DFT results

formula, system, method, remark, etch product desorption energy [eV]
"fluorinated monoclinic ZrO2(-111), with 18.0 F per nm²", "reaction Zr(THF)* + 4 F* → Zr vacancy + ZrF4(THF)(g) at a top Zr atom (originally bonded to 6 F; already out on the surface, 6.4 Å from its lattice site), in a rebuilt form of the surface, 1.33 nm² cell", RPBE//r2SCAN+rVV10, "not checked against measurements; includes a rearrangement of the surface; the surface has many rebuilt forms, and lower ones may exist; the surface is metastable, as it has a lower form", 0.46
SrF₂ (111), "reaction Sr(NMe2)2* → Sr vacancy + Sr(NMe2)2(g) at a top Sr atom (originally bonded to 7 F), 1.29 nm² surface cell", HSE06-D3(BJ)//r2SCAN+rVV10, not checked against measurements, 5.76
NiF₂ (110), "reaction Ni(OCH3)2* → Ni vacancy + Ni(OCH3)2(g) at a top Ni atom (originally bonded to 5 F), 1.20 nm² surface cell", r2SCAN+rVV10, not checked against measurements, 5.82
β-ZrF4(100) with one added ZrF4 unit, "reaction ZrH* + 3 F* → ZrHF3(g) at the added Zr atom (originally bonded to 6 F), 1.54 nm² cell", RPBE//r2SCAN+rVV10, not checked against measurements, 0.00
(100) face of β-ZrF₄, "reaction Zr(tfac)3* + F* → Zr vacancy + ZrF(tfac)3(g) (tfac = trifluoroacetylacetonate) at a top Zr atom (originally bonded to 6 F), 1.54 nm² surface cell", RPBE//r2SCAN+rVV10, not checked against measurements; a state may be metastable; crowded by its periodic images, -2.14
SnF₄ (001), "reaction Sn(N2H4)2* + 4 F* → Sn vacancy + SnF4(N2H4)2(g) at a top Sn atom (originally bonded to 6 F), 1.65 nm² surface cell", ωB97M-V//r2SCAN+rVV10, not checked against measurements, 4.46
α-AlF3(01-12) with one added AlF3 unit, "reaction Al(dmae)3* → Al(dmae)3(g) (dmae = 2-dimethylaminoethoxide) at the added Al atom (originally bonded to 5 F), 1.92 nm² cell", ωB97M-V//r2SCAN+rVV10, not checked against measurements, 5.18
non-crystalline HfOF₂, "reaction HfH2* + 2 F* → Hf vacancy + HfH2F2(g) at a top Hf atom (originally bonded to 6 F), 1.39 nm² surface cell", HSE06-D3(BJ)//r2SCAN+rVV10, not checked against measurements; one site of one small amorphous model, 2.83